First-principles data

Calculations on the formation of TiCpCl2* and AlH2Cl* from TiCpCl3* and AlH2* on the Al-terminated γ-TiAl(110) slab with RPBE//rev-vdW-DF2 (remark: may include the slab's own magnetism) yield an activation barrier with respect to the separately adsorbed reactants of 0.52 eV.
With RPBE//rev-vdW-DF2, we obtain for the reaction Ir(acac)* + H* → Ir* + Hacac* on Si-terminated IrSi(011) (axes b < a < c) (Hacac: acetylacetone (enol), acac: acetylacetonate) an activation barrier with respect to the separately adsorbed reactants of 1.48 eV.